Calculated properties

Task: estimate the HSE12s result for a neutral P monovacancy in monoclinic ordered MoAs0.75P0.25 (space group Pm, No. 6) (32-atom supercell).
Answer: density of states within about 0.4 eV of the Fermi energy 0.466 states/eV per atom

Task: estimate the PBEsol result for a (100)-oriented orthorhombic ZnSc2 surface (space group Pnma, No. 62) (6.1 Å thick).
Answer: density of states within about 0.2 eV of the Fermi energy 1.389 states/eV per atom

Q: What does optB88-vdW give for a (110)-oriented tetragonal In3Sc2La surface (space group P4/mmm, No. 123) (10.2 Å thick)?
A: The vacuum work function is 3.62 eV.

Task: estimate the HSE06+BSE result for monoclinic Zr3Sr2O8 (space group C2/m, No. 12).
Answer: binding energy of the lowest Q = 0 exciton 0.915 eV, lowest bright exciton energy 4.879 eV and index of refraction at 589 nm (excitons included) 2.026

Q: What does PBEsol give for a neutral Pd vacancy in PdCuIn4 (space group I422) (24-atom cell, from the pure elements)?
A: The formation energy is 1.59 eV.

Q: What does PBEsol give for a neutral Ge vacancy in NaInGe2O6 (space group C2/c) (40-atom cell)?
A: The theoretical largest energy gap near the Fermi level is 1.335 eV and the theoretical gap between the highest occupied and lowest unoccupied levels is 1.335 eV.

Task: estimate the PBEsol result for orthorhombic AlNiW (space group Cmmm, No. 65).
Answer: B0 218 GPa

Q: What does PBEsol give for a neutral Pt monovacancy in a sheet of PtAcI (24-atom simulation cell, with respect to the elemental phases)?
A: The formation energy is 1.29 eV.

Task: estimate the PBE0 result for a neutral O monovacancy (next to 4 Cd and 2 Zn) in tetragonal ZnCdMg2O4 (space group P4/mmm, No. 123) (32-atom supercell).
Answer: theoretical largest energy gap near the Fermi level 1.892 eV and theoretical gap between the highest occupied and lowest unoccupied levels 1.892 eV

Task: estimate the N12 result for a neutral interstitial H atom in tetragonal GaPt4Ca2Si3 (space group P-4m2, No. 115) (40-atom simulation cell, with respect to the elemental phases) (remark: doubtful: it includes the strain energy of another functional's geometry).
Answer: formation energy 0.42 eV

Q: What does HSE06 give for the (010) surface of YScGe2 (space group Pmc21) (16.7 Å film) (remark: doubtful: it includes the strain energy of another functional's geometry)?
A: The γ_surf is 1.54 J m-2.

Task: estimate the r2SCAN+rVV10 result for Pd substituting for Co (next to 4 Co and 8 Ni) in WCo3Ni4 (space group I4/mmm) (1 in 12).
Answer: density of states within about 0.4 eV of the Fermi energy 0.821 states/eV per atom, spin polarisation near the Fermi level -39.81 %, total spin moment ms of the cell 24.69 μ_B and maximum site-projected spin moment 2.122 μ_B